DFT results

(11-20)-oriented trigonal LiMnIrO6 surface (P312, trigonal), 10.0-Å-thick slab
functional: r2SCAN
specific surface energy: 0.57 J m⁻²

Rb2VF2Cl4 (C2/m), (110) surface, 5.6 Å film
functional: PBEsol
specific surface energy: 0.07 J m⁻²

(11-20)-oriented trigonal MgCuAs surface (P3m1, trigonal), 4.1-Å-thick slab
functional: PBEsol
specific surface energy: 0.81 J m⁻²

(001)-oriented cubic SrRhAs surface (P2_13, cubic), 13.0-Å-thick slab
functional: MACE-MPA-0 (machine-learned potential)
specific surface energy: 0.75 J m⁻²

Ag6Al (R-3), (0001) surface, 11.6 Å film
functional: LDA
remark: doubtful: it includes the strain energy of another functional's geometry
specific surface energy: 1.33 J m⁻²

(110)-oriented monoclinic lanthanum disilicate surface (C2/m, monoclinic), 11.4-Å-thick slab
functional: r2SCAN+D4
specific surface energy: 0.95 J m⁻²

(110)-oriented orthorhombic KCaClBr2 surface (Cmcm, orthorhombic), 12.1-Å-thick slab
functional: r2SCAN
specific surface energy: 0.34 J m⁻²

(100)-oriented tetragonal CaPtPdGa2 surface (P4/nmm, tetragonal), 8.2-Å-thick slab
functional: PBEsol
specific surface energy: 1.18 J m⁻²

Mg2Zn3Se4Te (R3m), (11-20) surface, 8.2 Å film
functional: PBEsol
specific surface energy: 0.34 J m⁻²

RuRh2Pt6 (C2/m), (100) surface, 8.2 Å film
functional: r2SCAN
specific surface energy: 2.28 J m⁻²

ScPd2Cu (I4/mmm), (100) surface, 6.0 Å film
functional: BEEF-vdW
remark: doubtful: it includes the strain energy of another functional's geometry
specific surface energy: 1.49 J m⁻²

(100)-oriented tetragonal Mg2AuGaSe4 surface (I-42m, tetragonal), 11.9-Å-thick slab
functional: PET-OMat-S (machine-learned potential)
specific surface energy: 0.43 J m⁻²